Calculated properties

[r²SCAN] TlGa8Al7As16 (I-42m), (110) surface (remark: perhaps lowered by a distortion): surface formation energy = 1.24 J m⁻²
[r²SCAN] GaCo4Nb4Ge3 (P-43m): cell volume per atom = 15.3 Å³ per atom